DFT results

Crystal  System  Theory  Remark  VBM depth below vacuum [eV]
Sn3S2Se4  two-dimensional crystal, in-plane strain: -0.8%, biaxial  HSE  doubtful  6.41